Simulation summary

| crystal | case | method | remark | harmonic normal-mode frequency [cm^-1] | anharmonic frequency (Morse estimate) [cm^-1] | harmonic wavenumber with deuterium substituted for hydrogen [cm^-1] |
|---|---|---|---|---|---|---|
| α-cristobalite SiO$_2$(101) surface with 4.9 single silanol groups per nm² | band of the O-H stretch of OH bonded to Ge (one mode per cell) at the reacting site before the step Ge-O-H* + HfCl4 → Ge-O-HfCl3* + HCl (earlier: GeCl4 binds at O-H and loses Cl as HCl, then H2O replaces the grafted group's Cl with OH, releasing HCl (three times)), 1.6 nm² per periodic cell | r²SCAN+rVV10 | such values missed their lab check in r2SCAN+rVV10 | 3801 | 3617 | 2767 |